Computed values

Crystal & System & Method & Remark & Desorption energy of the etch product [eV] \\
\hline
fluorinated monoclinic ZrO2(-111), with 18.0 F per nm² & reaction ZrI4* → Zr vacancy + ZrI4(g) at a top Zr atom (originally bonded to 6 F; already out on the surface, 6.4 Å from its lattice site), in a rebuilt form of the surface, 1.33 nm² cell & ωB97M-V//r2SCAN+rVV10 & not checked against measurements; a state may be metastable; includes a rearrangement of the surface; the surface has many rebuilt forms, and lower ones may exist; the surface is metastable, as it has a lower form & 2.27 \\